Calculated properties

With r²SCAN, we obtain for monoclinic zinc diphosphide a one-dimensional rms displacement of Zn atoms at 298 K of 0.091 Å and a one-dimensional rms displacement of P atoms at 298 K of 0.080 Å.
Calculations on the K 2p3/2 core level of KPO2NH (R-3) with HSE yield a core-electron binding energy (CEBE) measured from the VB top of 289.26 eV.